Computed values

DFT-r2SCAN run on Hf1 N4 Nb1 Ti2 (P2/m, #10) finished: real part of the dielectric function at 633 nm = -14, imaginary part of the dielectric constant at a wavelength of 633 nm = 3.9
DFT-r2SCAN run on Cu2 In3 Pd1 Sc3 (P-62m, #189) finished: real part of the dielectric function at 633 nm = -1.3, imaginary part of the dielectric constant at a wavelength of 633 nm = 21
DFT-r2SCAN run on Mg3 Pd5 (Cmmm, #65) finished: real part of the dielectric function at 633 nm = -10, imaginary part of the dielectric constant at a wavelength of 633 nm = 21
r²SCAN+rVV10 run on Ba2 Bi3 Pd4 Sr1 (P-4m2, #115) finished: real part of the dielectric function at 633 nm = 3.2, imaginary part of the dielectric constant at a wavelength of 633 nm = 11
DFT-r2SCAN run on Mg1 Pt14 Ti1 (P4/mmm, #123) finished: real part of the dielectric function at 633 nm = -18, imaginary part of the dielectric constant at a wavelength of 633 nm = 36
DFT-r2SCAN run on Ag1 Al5 (P-3m1, #164) finished: real part of the dielectric function at 633 nm = -45, imaginary part of the dielectric constant at a wavelength of 633 nm = 36
DFT-r2SCAN run on Au1 S2 Ta1 (P-6m2, #187) finished: real part of the dielectric function at 633 nm = 14, imaginary part of the dielectric constant at a wavelength of 633 nm = 15
DFT-r2SCAN run on Au5 Cu2 Zn2 (C2/m, #12) finished: real part of the dielectric function at 633 nm = -18, imaginary part of the dielectric constant at a wavelength of 633 nm = 9.2
DFT-r2SCAN run on B12 Y1 (Fm-3m, #225) finished: real part of the dielectric function at 633 nm = 8.4, imaginary part of the dielectric constant at a wavelength of 633 nm = 5.3
DFT-r2SCAN run on Au1 Ca1 Ga1 Sr1 (Amm2, #38) finished: real part of the dielectric function at 633 nm = -7.8, imaginary part of the dielectric constant at a wavelength of 633 nm = 10
DFT-r2SCAN run on V6NiSb (Pm-3) finished: real part of the dielectric function at 633 nm = -14, imaginary part of the dielectric constant at a wavelength of 633 nm = 31
DFT-r2SCAN run on Sr2Pt3Zn4Al (P-4m2) finished: real part of the dielectric function at 633 nm = -11, imaginary part of the dielectric constant at a wavelength of 633 nm = 16
DFT-r2SCAN run on Ga12 Ir1 Sc4 (Im-3m, #229) finished: real part of the dielectric function at 633 nm = -4.0, imaginary part of the dielectric constant at a wavelength of 633 nm = 21
DFT-r2SCAN run on Al2 Cu3 Pd4 (P-3m1, #164) finished: real part of the dielectric function at 633 nm = -10, imaginary part of the dielectric constant at a wavelength of 633 nm = 11
DFT-r2SCAN run on Sr2PdAuGa4 (Amm2) finished: real part of the dielectric function at 633 nm = -5.9, imaginary part of the dielectric constant at a wavelength of 633 nm = 11
DFT-r2SCAN run on Ga3 Ni1 Rh2 Zr3 (P-62m, #189) finished: real part of the dielectric function at 633 nm = 9.3, imaginary part of the dielectric constant at a wavelength of 633 nm = 27